Simulation summary

Formula, Space group, System, Method, a_iso(¹⁷O) [MHz], ¹⁷O dipolar hyperfine coupling T (A∥ = a_iso + 2T) [MHz], ¹⁷O CQ [MHz], N↑ − N↓ in the atom's Voronoi cell [electrons]
monoclinic HfO₂, "P2₁/c, no. 14", "pair made of a C atom occupying an O lattice site and a Sr atom occupying a Hf lattice site, charge -1, spin 1/2, on the O site with 3 Hf at a mean 2.08 Å, about C1 symmetry, nucleus: O with 1 C at 1.47 Å and 3 Hf at 2.19 to 2.24 Å, 1.47 Å from the atom with the most spin", PBEsol on HSE06 geometries, -4.62, -11.5, -6.65, 0.072